Calculated properties

1. AlGa2InO6 (Cm): MACE-MPA-0+D3(BJ) (machine-learned potential) lowest optical phonon at the zone centre (negative if imaginary) 103.9 cm⁻¹